zinc-blende InAs (F-43m), Ti substituting for In, 1 in 16 / LDA / net spin moment of the cell: 0.926 μB / largest spin moment on one atom: 0.907 μB
CuBS2 (I-42d), Pt substituting for B, 1 in 8 / r2SCAN+rVV10 / net spin moment of the cell: 1 μB / largest spin moment on one atom: 0.290 μB
Sr2TlSbO6 (R-3), neutral Sr vacancy, 30-atom cell / PBEsol / net spin moment of the cell: 1.977 μB / largest spin moment on one atom: 0.261 μB
Pd2CuIn (P4/mmm), Co substituting for Cu, 1 in 8 / HSE06 / net spin moment of the cell: 2.264 μB / largest spin moment on one atom: 2.556 μB
AsNbO4 (P-1, triclinic), neutral interstitial copper atom (Cu_i), simulation box of 36 atoms / SOGGA (remark: doubtful: the moment doesn't fit the electron count, so bands are partly filled on this k-mesh) / net spin moment of the cell: 0.689 μB / largest spin moment on one atom: 0.160 μB
M-gadolinium tantalate, lutetium replacing gadolinium (Lu_Gd), on 1 of 4 sublattice sites / r²SCAN / net spin moment of the cell: 21 μB / largest spin moment on one atom: 6.928 μB
ZnPbSeTe, thallium replacing lead (Tl_Pb) in a sheet, on 1 of 9 sublattice sites / HSE06 (remark: doubtful) / net spin moment of the cell: 1 μB
VNbTa2O10 (Amm2, orthorhombic), neutral oxygen-site vacancy (v_O) (site 4 of 6), simulation box of 28 atoms / r2SCAN+D3(BJ)-ATM / net spin moment of the cell: 2 μB / largest spin moment on one atom: 0.750 μB